Calculated properties

With PBEsol on HSE06 geometries, we obtain for a Si-site vacancy paired with substitutional vanadium on the Si site in 4H-CSi (4H polytype, charge -2, spin 1/2, on the hexagonal site of Si and the quasi-cubic site of Si, about C1 symmetry, nucleus: Si with 4 C at 1.82 to 1.91 Å, 1.82 Å from the atom with the most spin) (remark: the ground state is unsure) a spin-up minus spin-down electron count in the atom's Voronoi cell of 0.009 electrons.
With optB86b-vdW on r2SCAN geometries, we obtain for Mn impurity in RuSi (Pm-3m, #221) (chemical potentials bounded by the elemental phases or spontaneous vacancy formation, competing compounds not considered) (remark: not checked against measurements) an equilibrium activation energy for diffusion by the interstitial mechanism, relative to its most stable site (Ru-rich limit) of 6.10 eV and an equilibrium activation energy for diffusion by the interstitial mechanism, relative to its most stable site (Si-rich limit) of 6.71 eV.
With RPBE, we obtain for Co/Rh(111) (single adatom, 3% biaxial compression) (remark: not checked against measurements) an adatom migration barrier for hopping in the most favorable direction of 0.127 eV.
Calculations on acetic acid adsorbed on GaAs(110), with one OH on each top Ga and one H on each top As (undissociated, 0.74 molecules/nm²) with r2SCAN+rVV10 (remark: the surface is metastable, as it has a lower form) yield a Q_Bader(adsorbate), net of -0.05 e and a vacuum energy level shift on adsorption of -0.10 eV.
With r2SCAN meta-GGA, we obtain for an excess Co atom in non-crystalline ZrO2 (+1 charge state, average over supercells) (remark: a learned potential made the glass) a Bader charge of Co in the initial state of the migration of 0.88 e, a net spin moment at the start of migration of 2 μ_B, a distance from Co to its nearest atom at the start of migration of 1.97 Å and a glass strain energy at the initial minimum of the migration path of 0.80 eV.
With PBEsol on HSE06 geometries, we obtain for a Li–N defect pair (Li_i–N_O) in monoclinic HfO2 (P21/c, #14) (charge -1, spin 1/2, on the O site with 4 Hf at a mean 2.20 Å, about C1 symmetry, nucleus: Hf with 7 O at 2.04 to 2.26 Å, 5.76 Å from the atom with the most spin) (remark: this charge is never the stable one) a spin-up minus spin-down electron count in the atom's Voronoi cell of 0.019 electrons.
Calculations on an O atom (bonded to 1 In and 2 Ga; 3.74 Å from the defect) (the higher in shift of 2 such) at interstitial H (charge +1; as a hydroxyl; nearest metals Ga at 2.4 Å, In at 2.5 Å, In at 2.5 Å, Zn at 2.7 Å and Ga at 2.9 Å) in amorphous In-Ga-Zn oxide (In:Ga:Zn = 1:3:2) with r2SCAN meta-GGA (remark: not checked against measurements; a learned potential made the glass; without the cell's charged background, about 0.2 eV higher per unit of positive charge; with the core hole its sign may differ) yield an initial-state O 1s core-level binding energy shift relative to the O average in the defect-free film of 0.51 eV and an O 1s binding energy shift in the initial-state approximation, relative to the same atom without the defect of 0.19 eV.
With HSE06 on r2SCAN geometries, we obtain for cubic BN (F-43m) containing 5.3×10²¹ cm⁻³ substitutional Mg on B sites (6.25% site fraction) (periodic neutral impurities, r2SCAN lattice of the undoped host, spin-orbit coupling neglected) (remark: not checked against measurements) a distance of EF below the VB edge (undoped host, equal number of holes, jellium countercharge) of 0.564 eV.
Calculations on the reaction Zn(C2H5)2(g) + NH2* → NH(ZnC2H5)* + C2H6(g) (exchange with a surface group; the two bonds swap partners) at a surface Ga atom on otherwise hydrogen-covered GaN(0001) surface (H coverage of 3/4 monolayer, adjacent Ga-H group, surface supercell of 1.05 nm²) with r2SCAN+rVV10 (remark: the surface rearranged as it relaxed) yield a zero-point vibrational energy (ZPVE) correction to the adsorption energy of the reactant before it reacts of -0.01 eV and a ΔZPE of reaction (separated reactants → separated products) of -0.04 eV.
Calculations on the polar Pca2₁ phase of ZrO2 with 3.12 cat.% Mg and 6.25 cat.% Ta (zero external stress, single Zr29Ta2MgO64 SQS cell, concerted ferroelectric switching by O migration across the cation layers via Pbcm) with r2SCAN meta-GGA (remark: not checked against measurements) yield an energy barrier to polarisation reversal, ΔEb of 140.7 meV per formula unit, an energy difference between the reversed and initial states at fixed dopant positions of -1.3 meV per formula unit and a Ps along c (ΔP/2) of 69.0 μC/cm2.
With HSE06 hybrid DFT, we obtain for Fe on C's site in C (Fd-3m) (charge +1, spin 1/2, about D2d symmetry) a total carbon spin population of -0.23 electrons and a total iron spin population of 1.23 electrons.
Calculations on outward H diffusion at the Si-terminated (10-11) facet of hexagonal MoSi2 (1.4 at./nm² of H, subsurface-to-surface migration between the most stable sites, starting depth up to 2.15 Å, not corrected for tunneling) with RPBE + harmonic transition-state theory on rescaled rev-vdW-DF2 geometries and vibrations (remark: not checked against measurements; almost no barrier, so only a formal rate) yield a log₁₀(k/s⁻¹) at 200 °C of 13.0, a log₁₀(k/s⁻¹) at 300 °C of 13.1 and a log₁₀(k/s⁻¹) at 400 °C of 13.1.
With r2SCAN with HSE06 band edges, we obtain for Y on Ga's site in Ga7AlAs8 (F-43m) (an ordered alloy, on the 24g site with 4 As neighbours at a mean 2.46 Å, in the growth that favours it most, with chemical potentials relative to the elements of -2.73 eV for Y and 0 eV for Ga) (remark: not checked against measurements) a formation energy (charge 0, Fermi level at VBM) of 2.33 eV and a defect formation energy at mid-gap of 2.33 eV.
With r2SCAN meta-GGA, we obtain for interstitial H paired with Rh substituting for Cu in Cu (Fm-3m, #225) (108-site supercell, pair separation 1.73 Å, 4 common host neighbors, H coordinated by 5 Cu) (remark: not checked against measurements) an Eb (positive if bound) of 0.213 eV.
With r2SCAN+rVV10//rev-vdW-DF2, we obtain for CH3NC(CH3)NCH2 surface species on a Ni2Al3(10-11) slab with aluminum termination (remark: the same calculation in rev-vdW-DF2 missed its lab check on binding energies) a harmonic-oscillator adsorption free energy at 10 Pa, 200 °C of -2.80 eV, a harmonic-oscillator adsorption free energy at 10 Pa, 300 °C of -2.49 eV and a harmonic-oscillator adsorption free energy at 10 Pa, 400 °C of -2.18 eV.
With HSE06 hybrid DFT, we obtain for interstitial H near the Al2O3/Al0.25Ga0.75N(0001) interface (z = 2.1 Å into the a-Al2O3 from interface 2, Al0.25Ga0.75N N face (000-1) against amorphous Al2O3, coordination 1 O (q = +1) and 2 Al (q = -1)) (remark: one site in one model; its depth differs with its charge) a total spin magnetization in charge state -1 of 0.00 μ_B, a d(H–Al), shortest bond of the H atom, q = -1 of 1.652 Å and an IAO-based partial atomic charge on H at total charge -1 of -0.29 e.
With HSE06 ΔSCF on r2SCAN+rVV10 geometries, we obtain for a C atom (in C2H5; bonded to 3 H and C) of reacted AlEt3 (split into C4H10Al (on Ga and O) and C2H5 (on Ga)) on bare (010) face of beta-Ga2O3 (adsorption density 0.73 nm⁻²) (remark: its lab check passed, but had no case like this; the surface is metastable, as it has a lower form; other products may be lower) a C 1s core-level binding energy (CLBE, from the surface's pre-adsorption vacuum level, aligned to one measured peak) of 290.44 eV.
With r2SCAN on HSE06 geometries, we obtain for a C–C defect pair (CN–CN) in BN (F-43m, #216) (charge +1, spin 1/2, about C2v symmetry, nucleus: B with 3 N at 1.56 to 1.57 Å and 1 C at 1.57 Å, 1.57 Å from the atom with the most spin, mean of 4 alike) a ¹¹B nuclear quadrupole coupling eQV_zz/h of -1.13 MHz and a spin-up minus spin-down electron count in the atom's Voronoi cell of 0.002 electrons.
With r2SCAN meta-GGA, we obtain for O on S's site next to Ta on Mo's site in 2H-MoS2 (P63/mmc) (2H polytype, at the measured lattice, charge -1) (remark: such values missed their lab check, which had only other elements) a defect-induced change in the 2p binding energy of one sulfur atom 2.4 Å from the center of the defect (initial-state model, relative to the perfect crystal) of -0.75 eV, an initial-state contribution to the Mo 3d XPS binding-energy shift from the pristine crystal, averaged over 2 atoms 2.4 Å from the defect centre of -0.27 eV, an initial-state contribution to the S 2p XPS binding-energy shift from the pristine crystal, averaged over 2 atoms 2.7 Å from the defect centre of -0.73 eV, an initial-state contribution to the S 2p XPS binding-energy shift from the pristine crystal, averaged over 2 atoms 3.2 Å from the defect centre of -0.69 eV, an initial-state contribution to the Mo 3d XPS binding-energy shift from the pristine crystal, averaged over 2 atoms 3.4 Å from the defect centre of -0.49 eV and an initial-state contribution to the S 2p XPS binding-energy shift from the pristine crystal, averaged over 2 atoms 3.4 Å from the defect centre of -0.43 eV.
With GGA-PBEsol, we obtain for perovskite BaTiO3 with 1 Zn for Ti and 2 Ta for Ti in 8 formula units (lowest arrangement found, stress-free, space group Cm, pseudocubic axes a ≤ b ≤ c, single domain at 0 K and fixed strain) (remark: the same calculation in r2SCAN+rVV10 missed its lab check; the cell is polar, so this may be a frozen ferroelectric's response) a directionally averaged static relative permittivity εr of 68.6, a static dielectric constant ε0 in the a direction of 76.0, a b-axis static dielectric constant of 64.9 and a static permittivity parallel to the c axis of 64.9.
With r2SCAN-D4//ωB97X-D3(BJ), we obtain for the ligand redistribution MoHF5(g) + SiH4(g) → MoH2F4(g) + SiH3F(g) (remark: not checked against measurements; a species has a lower, rearranged form) an enthalpy of reaction at 298 K of -46.2 kJ/mol.
Calculations on gaseous W(C2Me2)(CO)5 (name: (2-butyne)pentacarbonyltungsten) with G0W0@ωB97X-D3(BJ)//ωB97X-D3(BJ) (remark: not checked against measurements) yield a binding energy of occupied level 13, counted from the highest, with levels of like energy grouped of 16.5 eV, a binding energy of occupied level 14, counted from the highest, with levels of like energy grouped of 16.6 eV, a binding energy of occupied level 15, counted from the highest, with levels of like energy grouped of 18.2 eV, a binding energy of occupied level 16, counted from the highest, with levels of like energy grouped of 18.6 eV, a binding energy of occupied level 17, counted from the highest, with levels of like energy grouped of 19.1 eV and a binding energy of occupied level 18, counted from the highest, with levels of like energy grouped of 22.2 eV.
Calculations on the acid hydrolysis of the Si–C bond in Si(OH)3-CH2Si(OH)3 (a cluster model of SiC or SiCO) by H3O⁺ in aqueous solution (3 additional explicit water molecules, 1 M etchant, dissociative pathway) with PBE0-D3(BJ)/SMD//B3LYP-D4 (remark: this method missed its lab check; the change with temperature is unreliable; probably too high, as the hydronium must stay beside the bond) yield a log10 k (Eyring, per bond, k in s⁻¹, 80 °C, 1 M etchant) of -11.5 and a log10 k (Eyring, per bond, k in s⁻¹, 160 °C, 1 M etchant) of -8.9.
Calculations on As on Si's site next to Hf on Si's site in alpha-quartz SiO2 (P3221) (charge 0, spin 1/2, about C1 symmetry, nucleus: O with 1 Si at 1.63 Å, 1 As at 1.86 Å and 1 Hf at 2.84 Å, 1.86 Å from the atom with the most spin) with PBEsol on HSE06 geometries (remark: this charge is never the stable one) yield a Fermi contact hyperfine coupling a_iso of ¹⁷O of -108 MHz, a uniaxial hyperfine constant b of the oxygen-17 nucleus (A∥ = a + 2b) of -36.7 MHz, a ¹⁷O quadrupolar coupling constant CQ of -5.33 MHz and a spin-up minus spin-down electron count in the atom's Voronoi cell of 0.223 electrons.
Calculations on a single osmium atom on the (111) face of palladium with transition-state theory on PBEsol (remark: the same calculation in r2SCAN+rVV10 missed its lab check on barriers; functionals disagree on its spin) yield a k_hop per path along the easiest direction (T = 25 °C) of 6.6e+10 s⁻¹.
With r2SCAN+rVV10, we obtain for the etch step (*Ge)(*GeH)GeCl2 + HCl(g) → (*GeH)GeCl3 + *GeH (HCl breaking the Ge-Ge back bond; once the site has reacted with 1 HCl) on Ge(110), with one H on each top Ge atom (1.36 nm² cell) (remark: its k-points omit Γ, so the gap may be too wide) a HOMO level of the slab before the etch step (E_vac = 0) of -5.36 eV and a LUMO level of the slab before the etch step (E_vac = 0) of -3.64 eV.
With HSE06 (relaxed in HSE06) + transition-state theory with r2SCAN prefactors, we obtain for interstitial H in non-crystalline In-Si oxide of metal ratio In:Si = 14:1 (site-averaged value) (remark: a learned potential made the glass; not checked against measurements) a log10 of the intersite proton jump rate in Hz at 100 °C, lowest-barrier hop between O sites, charge state +1 of 5.9, a log10 of the intersite proton jump rate in Hz at 250 °C, lowest-barrier hop between O sites, charge state +1 of 7.9 and a log10 of the intersite proton jump rate in Hz at 400 °C, lowest-barrier hop between O sites, charge state +1 of 9.0.
With r2SCAN+rVV10, we obtain for a single chromium atom on the (100) face of gold (remark: this method missed its lab check on barriers) an adatom migration barrier for hopping in the most favorable direction of 0.690 eV and an activation energy for adatom exchange with a surface atom of 0.315 eV.
With binary-encounter-Bethe (BEB) theory on Hartree-Fock orbitals with an ωB97M-V threshold, we obtain for gaseous InCl2(OH) (name: dichloro(hydroxo)indium) (remark: this method missed its lab check) a maximum total EI cross section of 11.2 Å².
With HISS + transition-state theory with r2SCAN prefactors, we obtain for interstitial H in amorphous In-Ga-Zn-O with an In:Ga:Zn atomic ratio of 1:3:6 (154-atom cell, configuration 3) (remark: a learned potential made the glass; the activation energy is too high, to judge by measurements) a log₁₀(D / cm² s⁻¹) at 300 °C for EF = E_CBM, including trapping at q = -1 of -12.9.
With GGA-PBEsol, we obtain for NiSi (Pnma, #62) (MnP structure type (b < a < c), uniform triaxial tension) (remark: not well converged with the k-mesh, so an early peak may not be real) a hydrostatic stress σh (tension positive) at 0.8% average linear strain of 4.10 GPa, a hydrostatic stress σh (tension positive) at 2% average linear strain of 9.40 GPa, a hydrostatic stress σh (tension positive) at 4% average linear strain of 16.4 GPa and a hydrostatic stress σh (tension positive) at 6% average linear strain of 21.2 GPa.
Calculations on B2Hf (P6/mmm, #191) (AlB2-type, (0001)[2-1-10] shear, other stress components relaxed) with r2SCAN meta-GGA yield a stored elastic energy under 1.4% shear deformation of 1.6 meV/atom, a stored elastic energy under 3.5% shear deformation of 10.3 meV/atom, a stored elastic energy under 7% shear deformation of 40.5 meV/atom, a stored elastic energy under 10.5% shear deformation of 88.9 meV/atom, a stored elastic energy under 14% shear deformation of 153.3 meV/atom and a stored elastic energy under 17.5% shear deformation of 230.5 meV/atom.